AM05 predicts that a substitutional Sb impurity at the Mg site in MgZnSiO4 (Imma) (1/4 substitution) has a total spin moment m_s of the cell of 1 μB and a largest local magnetic moment (spin contribution) of 0.479 μB.
PBEsol predicts that a neutral Cl monovacancy (site 1 of 3) in Na6Cl5Br (C2/m) (36-atom supercell) has a total spin moment m_s of the cell of 1 μB and a largest local magnetic moment (spin contribution) of 0.020 μB.